Simulation summary

Ca substituting for Ba in BaAu5 (P6/mmm) (1 in 6) was studied in r²SCAN (remark: doubtful: the k-mesh, or the interpolation on it, may be too coarse), where its a-axis length equals 5.814 Å and its unit-cell parameter c equals 4.512 Å. gadolinium orthogallate (GdGaO3) (C2/m) was studied in PBEsol, where its effective mass of electrons equals 0.42 m0.